BLYP run on CaMgSe2 in #38 (remark: doubtful: it includes the strain energy of another functional's geometry) finished: formation energy per atom = -1.76 eV atom⁻¹